Computed values

Calculations on Ca3Pt2Zn4 (C2/m) with r²SCAN yield a d_NN(Pt–Zn) of 2.52 angstrom, a d_NN(Ca–Zn) of 3.05 angstrom and a d_NN(Ca–Pt) of 3.06 angstrom.

With r²SCAN, we obtain for K3PuO4(OH)2·2H2O (P21/c) a CBM effective mass of 20.00 m_e.

Calculations on SrZn(SeO4)2 (R-3) with r²SCAN yield a strontium electric field gradient (V_zz) of 1.42 ×10²¹ V/m², a η_Q(Sr) of 0.00, a Sr quadrupolar coupling constant C_Q (absolute value) of 10.5 MHz, a position of the highest-frequency peak in the strontium NQR spectrum of 1.75 MHz, a zinc electric field gradient (V_zz) of -0.96 ×10²¹ V/m² and a η_Q(Zn) of 0.00.

With r²SCAN, we obtain for Ti3V3Pt2 (Pmm2) (remark: metallic, and in good metals electrons carry most of the heat) a K/μ of 1.89, a longitudinal speed of sound of 5.73 km s⁻¹, a transverse sound velocity of 3.19 km s⁻¹, a Debye sound velocity v_D of 3.55 km s⁻¹, a Debye temperature of 431 K and a minimum lattice thermal conductivity of 1.1 W/mK.

Calculations on RbHg3F9 (P6/mmm) with r²SCAN yield a 4p-projected electron count per Rb site in the occupied bands of 6.0, a barycentre of the filled part of the Rb 4p band referenced to the Fermi energy of -8.87 eV, a 5d-projected electron count per Hg site in the occupied bands of 9.6, a barycentre of the filled part of the Hg 5d band referenced to the Fermi energy of -4.79 eV, a 2p-projected electron count per F site in the occupied bands of 5.7 and a barycentre of the filled part of the F 2p band referenced to the Fermi energy of -2.77 eV.

Calculations on NiPdPt (Cmcm) with r²SCAN yield a net magnetization of 0.56 μ_B/atom.

With r²SCAN, we obtain for Y2Zr4In3N3 (C2/c) a 4d-projected electron count per Y site in the occupied bands of 1.9, a barycentre of the filled part of the Y 4d band referenced to the Fermi energy of -2.61 eV, a 4d-projected electron count per Zr site in the occupied bands of 2.7, a barycentre of the filled part of the Zr 4d band referenced to the Fermi energy of -2.72 eV, a 5s-projected electron count per In site in the occupied bands of 1.1 and a barycentre of the filled part of the In 5s band referenced to the Fermi energy of -5.89 eV.

Calculations on NaBeAsO4 (I-4) with r2SCAN + spin-orbit coupling yield an E_g (r2SCAN+SOC) of 5.25 eV.

With r²SCAN, we obtain for HfPd12Cu6 (R-3) a mean Bader effective charge Q_B of Hf of 1.87 e, a mean Bader effective charge Q_B of Pd of -0.28 e and a mean Bader effective charge Q_B of Cu of 0.25 e.

Calculations on La2CoAu (R-3m) with r²SCAN yield an average QTAIM atomic volume of La of 23.9 Å³, an average QTAIM atomic volume of Co of 24.1 Å³ and an average QTAIM atomic volume of Au of 33.4 Å³.

With r²SCAN, we obtain for Zr4MnPd (P4/mcc) a maximum spin moment within an atomic sphere of 3.16 μB.

With r2SCAN+U+rVV10, we obtain for TlFe2PdBr8 (Cm) a thallium electric field gradient (V_zz) of -10.5 ×10²¹ V/m² and a η_Q(Tl) of 0.06.

Calculations on HfRhPtCu (Pmmm) with r²SCAN yield a copper electric field gradient (V_zz) of -2.99 ×10²¹ V/m², a η_Q(Cu) of 0.09, a Cu quadrupolar coupling constant C_Q (absolute value) of 15.9 MHz and a position of the highest-frequency peak in the copper NQR spectrum of 7.96 MHz.

Calculations on PdPtSn4 (P4/mmm) with r²SCAN (remark: metallic, and in good metals electrons carry most of the heat) yield an electronic thermal conductivity κ_e at 300 K estimated using the Wiedemann-Franz law of 59 W/mK, a K/μ of 3.68, a longitudinal speed of sound of 3.76 km s⁻¹, a transverse sound velocity of 1.68 km s⁻¹, a Debye sound velocity v_D of 1.90 km s⁻¹, a Debye temperature of 200 K and a minimum lattice thermal conductivity of 0.50 W/mK.

Calculations on Li2Ge4O9 (Pca21) with r²SCAN yield an average QTAIM atomic volume of Li of 3.4 Å³, an average QTAIM atomic volume of Ge of 7.1 Å³ and an average QTAIM atomic volume of O of 15.1 Å³.

With r²SCAN, we obtain for Sc4GeSiN2 (P-6m2) an imaginary part of the interband dielectric function at 3 eV of 11 and an imaginary part of the interband dielectric function at 5 eV of 8.2.